Calculated properties

## hydroxylated (010) surface of β-Ga2O3 with terminal and bridging OH densities of 5.8 and 5.8 nm⁻² respectively, band of the bend of OH bonded to Ga (the 2nd highest in wavenumber of 4 such; 2 modes per cell), simulation cell of 1.4 nm²
DFT-PBEsol results
remark: such values missed their lab check in r2SCAN+rVV10
intensity-weighted harmonic frequency ΣI_iω_i/ΣI_i: 932 1/cm

## CO/Ir(111), A = 1.03 nm²
r2SCAN+rVV10//rev-vdW-DF2 results
E_ads per adsorbate at 13.6 nm⁻² (average, negative = bound): -1.89 eV
E_ads per adsorbate at 15.5 nm⁻² (average, negative = bound): -1.76 eV

## GaP [F-43m], slip by 1/6[11-2] on (111), in the glide set, with 10×10²⁰ free holes per cm³
PBEsol on r2SCAN geometries results
remark: not checked against measurements
unstable stacking fault energy γ_usf with relaxation only normal to the slip plane: 1159 mJ/m²
generalized stacking fault energy (GSFE) at the end of the slip path, relaxed only normal to the fault plane: 35.8 mJ/m²

## reactant complex of the gas-phase reaction Si(CH3)3(NHSi(CH3)3) + Si(OH)2(OSiH3)2 → Si(CH3)3(OSi(OH)(OSiH3)2) + Si(CH3)3(NH2), singlet; second reactant: a molecular model of a geminal silanol; surface modeled: silica
ωB97X-D3(BJ) results
Si-N internuclear distance for the bond broken in going from reactants to products: 1.75 Å
Si–N Mayer BO (bond cleaved in the reaction): 0.99
H-O internuclear distance for the bond broken in going from reactants to products: 0.99 Å
H–O Mayer BO (bond cleaved in the reaction): 0.84
r_Si–O (bond formed during the reaction): 3.64 Å
Si-O Mayer bond order (bond formed by the reaction): 0.00

## CH3 adsorbed on Si-terminated ZrSi2(021) (axes c < a < b)
optB88-vdW//rev-vdW-DF2 results
remark: the same calculation in rev-vdW-DF2 missed its lab check
adsorption energy E_ads (negative = bound): -2.76 eV
formation energy relative to CH4(g) and H2(g): -0.35 eV

## reaction H2* → 2 H* on Al-terminated RuAl(100) precovered with 1.9 tmm per nm², 1.07 nm² cell, tmm: trimethylenemethane
harmonic transition-state theory on RPBE//rev-vdW-DF2 results
base-10 logarithm of the forward reaction rate constant in s⁻¹ at 200 °C: 0.9
base-10 logarithm of the forward reaction rate constant in s⁻¹ at 300 °C: 2.4
base-10 logarithm of the forward reaction rate constant in s⁻¹ at 400 °C: 3.5
log10 kb (s⁻¹ per site, unit coverages) at 300 °C: 2.8
log10 of the unblocked reaction probability per gas-surface encounter at 300 °C (no blocking by the layer): -10.0

## SiF4/hydroxylated α-Al2O3(0001), bridging OH density 15.3 nm⁻², non-dissociative adsorption, θ = 0.73 nm⁻²
RPBE-D3//r2SCAN+rVV10 results
remark: not checked against measurements; a bond of the surface opens
adsorption energy (negative if bound): -0.49 eV

## intermediate in the aqueous cleavage of the Si-O bond of Si(OH)3-OSi(OH)3 (a cluster model of SiO2) by acid hydrolysis with H3O⁺, no further explicit waters, etchant at 1 mol/L, associative path; at this point: adduct
B3LYP-D4/C-PCM results
Si–O distance to the leaving group: 1.925 Å

## bare W(110), reaction ZrCp(NMe2)3 → Zr(C5H5)(NMe2)2* + NMe2* (ZrCp(NMe2)3 = (cyclopentadienyl)tris(dimethylamido)zirconium), 1.13 nm² cell
rev-vdW-DF2//r2SCAN+rVV10 results
remark: r2SCAN+rVV10 missed its lab check on barriers; crowded by its periodic images; the adsorbed molecule has a nearly broken bond
activation energy from the adsorbed state: 0.99 eV

## B-doped wurtzite Al0.67Sc0.33N with B on 8.33% of cation sites, (0001) film, +1% biaxial strain, one Al28Sc16B4N48 SQS, single-domain
DFT-r2SCAN results
remark: the same calculation in r2SCAN+rVV10 missed its lab check
d33,f along the film normal: 13.33 pm/V

## H-terminated Si(100)-(2×1), one H per surface dimer atom, reaction Si-H* + HfCp(NMe2)3 → Si-Hf(C5H5)(NMe2)2* + HNMe2 (HfCp(NMe2)3 = (cyclopentadienyl)tris(dimethylamido)hafnium), supercell area of 1.18 nm²
r2SCAN+rVV10 results
r(Hf–Si) for the bond formed, product structure: 2.82 Å

## amorphous In-Ga-Zn oxide (In:Ga:Zn = 1:2:1), In atom (neighbours O at 2.04, 2.10, 2.15, 2.16 and 2.20 Å; nearest metal Ga at 3.01 Å; 3.77 Å from the defect) at an O vacancy (charge +1; the missing O was bonded to 1 Ga and 3 Zn; nearest metals Zn at 1.8 Å, Zn at 1.8 Å, Zn at 2.1 Å, Ga at 2.7 Å and In at 3.5 Å)
DFT-r2SCAN results
remark: a learned potential made the glass; it may ionize in a larger cell; this form is never the stable one in HSE06
Ns↑ − Ns↓ in the atom's PAW sphere: 0.004 electrons
p-orbital spin population in the atom's PAW sphere: 0.000 electrons
d-projected spin population within the atomic PAW sphere: 0.000 electrons